When RbCu2SiS2F3 in P-4 (element: Si) is calculated with PBEsol (remark: with PBEsol standing in), the site-averaged absolute isotropic shielding of ²⁹Si is 358 ppm.
We ran r2SCAN-L on NaCu2SiS2F3 in P-4 (element: Si) and found that its site-averaged absolute isotropic shielding of ²⁹Si is 379 ppm and its range of ²⁹Si NMR shieldings across sites is 207 ppm.
When Cu2Zn2SiS2Cl2 in I-4m2 (element: Si) is calculated with PBEsol (remark: with PBEsol standing in), the site-averaged absolute isotropic shielding of ²⁹Si is 338 ppm.